First-principles data

We ran PBEsol on neutral C in an interstitial position (Cᵢ) in Cr₃N₂ (R-3c, no. 167) (40-atom supercell) (remark: doubtful: the average over energy may be far from the value at the Fermi level itself, and can even change the other way) and found that its density of states within about 0.4 eV of the Fermi level is 0.951 states/eV per atom.
When Zr₂Co₃Al (P6₃/mmc, no. 194) is calculated with HSE06, the density of states within about 0.4 eV of the Fermi level is 0.572 states/eV per atom.
When Pd-site Cu (Cu(Pd)) in Ti₆PdAu (Pm-3, no. 200) (1-in-4 replacement) is calculated with r²SCAN, the density of states within about 0.4 eV of the Fermi level is 1.121 states/eV per atom.
We ran PBEsol on HfZrTi₂Cu₄Si₈ (I4mm, no. 107) and found that its density of states within about 0.4 eV of the Fermi level is 0.399 states/eV per atom and its energy of mixing from ZrTiCu2Si4 and HfTiCu2Si4 in the P4mm structure is 0.073 meV/atom.
We ran HSE06 on Se-site Cl (Cl(Se)) in Sc₂Se (P6₃/mmc, no. 194) (1-in-8 replacement) and found that its density of states within about 0.4 eV of the Fermi level is 1.026 states/eV per atom.
We ran HSE06 on neutral N in an interstitial position (Nᵢ) in Ba₃SrAu₄ (Im-3m, no. 229) (32-atom supercell) and found that its density of states within about 0.4 eV of the Fermi level is 0.572 states/eV per atom.
We ran r²SCAN on Pd-site Fe (Fe(Pd)) in ScPtPdNi (Pmmm, no. 47) (1-in-8 replacement) and found that its density of states within about 0.4 eV of the Fermi level is 0.534 states/eV per atom, its spin polarisation near the Fermi level is -51.36 %, its net spin moment of the cell is 6.92 μB and its largest spin moment on one atom is 3.292 μB.
When AuTaS₃ (Cmcm, no. 63) is calculated with OFR2, the density of states within about 0.4 eV of the Fermi level is 0.056 states/eV per atom.
We ran HSE06 on a neutral H interstitial in IrPd3Ni4Si8 (Cm) (32-atom cell) and found that its density of states within about 0.4 eV of the Fermi level is 0.220 states/eV per atom.
When a neutral Se vacancy defect (Vac(Se)) in NiSe (P-3m1, no. 164) (36-atom supercell) is calculated with rVV10, the density of states within about 0.4 eV of the Fermi level is 0.927 states/eV per atom.
We ran HSE06 on Sc-site Re (Re(Sc)) in rock salt ScSe (12.5% Re substitution) and found that its density of states within about 0.4 eV of the Fermi level is 0.317 states/eV per atom.
When S-site B (B(S)) in NbS (P3m1, no. 156) (1-in-18 replacement) is calculated with HISS, the density of states within about 0.4 eV of the Fermi level is 0.447 states/eV per atom.
We ran r²SCAN on ScCuB (Cmcm, no. 63) and found that its density of states within about 0.4 eV of the Fermi level is 0.345 states/eV per atom.
We ran r²SCAN on MgLa₃Al₂ (P-3m1, no. 164) and found that its density of states within about 0.4 eV of the Fermi level is 0.687 states/eV per atom.
We ran HSE06 on vanadium-site Ta (Ta(V)) (site 1 of 3) in NbVNi (Amm2, no. 38) (1-in-12 replacement) and found that its density of states within about 0.4 eV of the Fermi level is 0.728 states/eV per atom.
When Fe3Ni20B6 (Fm-3m) is calculated with mTASK, the density of states within about 0.4 eV of the Fermi level is 0.600 states/eV per atom, the spin polarisation near the Fermi level is -39.53 % and the largest spin moment on one atom is 3.622 μB.
We ran r²SCAN on Mo-site Ta (Ta(Mo)) in Sn₂Mo₂S₇Te (Cm, no. 8) (1-in-6 replacement) and found that its density of states within about 0.4 eV of the Fermi level is 0.365 states/eV per atom.
When Co-site Fe (Fe(Co)) in CoPtNi₂ (I4/mmm, no. 139) (1-in-8 replacement) is calculated with PBEsol, the density of states within about 0.4 eV of the Fermi level is 1.311 states/eV per atom, the spin polarisation near the Fermi level is -54.95 %, the net spin moment of the cell is 28.23 μB and the largest spin moment on one atom is 2.859 μB.
When Hf4TaNb3N4 (I4mm) is calculated with r2SCAN+SOC, the density of states within about 0.4 eV of the Fermi level is 0.458 states/eV per atom and the energy of mixing from HfNbN and HfTaN in the P4/nmm structure is 0.916 meV/atom.
When Sb-site Bi (Bi(Sb)) in Ti₆InSb₂ (P-62m, no. 189) (16.7% Bi substitution) is calculated with optB88-vdW, the density of states within about 0.4 eV of the Fermi level is 0.852 states/eV per atom.
We ran PBEsol on Al-site Sn (Sn(Al)) (site 6 of 7) in MoAl₄ (Cm, no. 8) (1-in-24 replacement) and found that its density of states within about 0.4 eV of the Fermi level is 0.313 states/eV per atom.
When Pt12SiGe3 (Cm) is calculated with PBEsol, the density of states within about 0.4 eV of the Fermi level is 0.350 states/eV per atom and the energy of mixing from Pt3Si and Pt3Ge in the C2/m structure is 3.256 meV/atom.
When B2 VRu (Pm-3m) is calculated with BEEF-vdW, the density of states within about 0.4 eV of the Fermi level is 1.707 states/eV per atom.
When W-site Sb (Sb(W)) (next to 6 Te) in W₂V₂S₅Te₃ (P3m1, no. 156) (1-in-6 replacement) is calculated with r2SCAN+D3(BJ), the density of states within about 0.4 eV of the Fermi level is 0.386 states/eV per atom, the spin polarisation near the Fermi level is -5.91 %, the net spin moment of the cell is 5.848 μB and the largest spin moment on one atom is 1.110 μB.
When Sc₅Ir₃ (P6₃/mcm, no. 193) is calculated with HSEsol, the density of states within about 0.4 eV of the Fermi level is 0.597 states/eV per atom.
When a neutral Ge vacancy defect (Vac(Ge)) (site 5 of 8) in SnGe₈C (Cm, no. 8) (30-atom supercell) is calculated with GFN1-xTB (tight binding) (remark: doubtful: the cells may differ in a second way, such as a distortion that only some of them made, so their differences needn't come from the stated change), the density of states within about 0.4 eV of the Fermi level is 0.324 states/eV per atom.
When Mg₂HfGa₅ (P-1, no. 2) is calculated with PBEsol (remark: doubtful), the density of states within about 0.4 eV of the Fermi level is 0.367 states/eV per atom.
When AlGa₃P₂As₂ (I4/mmm, no. 139) is calculated with HSE06, the density of states within about 0.4 eV of the Fermi level is 0.372 states/eV per atom.
When TiNbWAl (F-43m) is calculated with PBEsol, the density of states within about 0.4 eV of the Fermi level is 0.621 states/eV per atom.
When Sn₄BiAsP (P2₁/m, no. 11) is calculated with HSE06, the density of states within about 0.4 eV of the Fermi level is 0.330 states/eV per atom.
We ran BEEF-vdW on a neutral Rh vacancy defect (Vac(Rh)) in Mg₂Rh₂Si (P4/mbm, no. 127) (40-atom supercell) and found that its density of states within about 0.4 eV of the Fermi level is 0.390 states/eV per atom.
When Ru-site Co (Co(Ru)) in CsCl-type RuAl (1-in-16 replacement) is calculated with PBEsol, the density of states within about 0.4 eV of the Fermi level is 0.762 states/eV per atom.